r²SCAN+rVV10 gives ScS(100) (Fm3̄m) on a Mg₂NF(001) (I4₁/amd) substrate a minimum atom–atom distance between film and substrate of 2.34 Å and an interfacial dipole of 0.48 eV.
r²SCAN+rVV10 gives MnPt(110) (P4/mmm) on a ZnS(101̄0) (P6₃mc) [4H polytype] substrate (remark: this method failed a lab check: work of separation) a work of separation of 1.52 J/m².
r²SCAN+rVV10 predicts that HfGe₂(021) (Cmcm) on a Th₃Sb₄(110) (I4̄3d) substrate has a minimum atom–atom distance between film and substrate of 2.67 Å and an interfacial dipole of 0.36 eV.
r²SCAN predicts that Mo3Al on amorphous SiO2 (remark: a learned potential made the glass) has an EWF of 3.981 eV, an electrode work function (WF) after interface cleavage of 4.129 eV and an ideal work of separation with unrelaxed surfaces of 1.067 J/m².
r²SCAN+rVV10 gives ScB₂(101̄1) (P6/mmm) on a CuBSe₂(101) (I4̄2d) substrate (remark: this method failed a lab check: work of separation) a work of separation of 2.01 J/m².
r²SCAN+rVV10 with HSE06 band edges gives a SnSe₂/GeH van der Waals heterostructure (remark: unreliable, as it has next to no gap; this method failed a lab check: barrier for holes) a valence band offset (GeH relative to SnSe₂) of 1.064 eV.
r²SCAN predicts that substitutional Se at the SiO₂/Si(111) interface, Si site, abrupt interface model (2D concentration of 1.95×10¹⁴ atoms per cm²) (remark: another sort of site lies lower; energies inside the oxide are probably several eV too high; a lone dopant may differ; an idealized interface; this method failed its lab check) has an energy of the substitutional solute deep inside the Si region, relative to the primary interface site of 0.84 eV, an energy at the substitutional site in the third Si atomic layer relative to the main interface site of 0.58 eV, a solute energy relative to the main interface site (Si site, second atomic layer on the Si side) of 0.00 eV, an energy with respect to the main interfacial site when replacing Si in the first atomic layer of silicon of 0.41 eV, a relative energy of the impurity substituting for O at the interface, referenced to the main interface site of -1.65 eV and a site energy when replacing silicon in the interior of SiO₂, with the main interface site taken as zero of 8.14 eV.
r²SCAN+rVV10 gives AgGaTe₂(110) (I4̄2d) on a GaSb(110) (F4̄3m) substrate a work of separation of 1.00 J/m², a d_min across the interface of 2.64 Å and an interfacial dipole of 0.08 eV.
r²SCAN+rVV10 predicts that Ir(111) (Fm3̄m) on a Li₂PdO₂(001) (Immm) substrate (remark: this method failed a lab check: work of separation) has a work of separation of 0.90 J/m².
r²SCAN+rVV10 gives Nb₂O₅(100) (C2/c) on a Rb₂O(111) (Fm3̄m) substrate a work of separation of 0.53 J/m², a minimum atom–atom distance between film and substrate of 2.82 Å and an interfacial dipole of 3.24 eV.
r²SCAN+rVV10 gives Pca21 HfO2(100) on P42/mnm MoO2(001) (remark: an idealized interface; this method failed its lab check) a reciprocal of the relaxed-ion interface capacitance per unit area of 1.9 m²/F and a static EOT adder with relaxed ions of 0.6 Å.
r²SCAN predicts that Ga₂AsSb(001) contacted by Dy has an interfacial energy per unit area (γ_int) of -3.23 J/m².
r²SCAN+rVV10 gives ZrRu(110) (Pm3̄m) on an YOF(0001) (R3̄m) substrate a minimum atom–atom distance between film and substrate of 2.23 Å and an interfacial dipole of 1.04 eV.
HSE06 + spin-orbit coupling gives the MgS₁₋ₓSeₓ (x = 0.625)–HgₓCd₁₋ₓS (x = 0.25) heterointerface, coherently strained to (001)-oriented InP a conduction band offset (Hg₀.₂₅Cd₀.₇₅S relative to MgS₀.₃₇₅Se₀.₆₂₅) of -1.603 eV, a valence band offset (MgS₀.₃₇₅Se₀.₆₂₅ relative to Hg₀.₂₅Cd₀.₇₅S) of -0.481 eV, a calculated band gap of MgS₀.₃₇₅Se₀.₆₂₅ of 3.686 eV and a calculated band gap of Hg₀.₂₅Cd₀.₇₅S of 1.602 eV.
r²SCAN gives a-HfO₂ on top of GaSb (remark: a learned potential made the glass; this method failed its lab check) a ρ (insulator) of 8.912 g/cm³ and an optical permittivity of the dielectric of 4.128.
r²SCAN+rVV10 with HSE06 band edges gives NaTlO₂(101̄4) (R3̄m) covered by InBi(001) (P4/nmm) (remark: this method failed a lab check: a barrier's change between two metals on one substrate) an n-type Schottky barrier of 0.03 eV and a p-type Schottky barrier of 1.79 eV.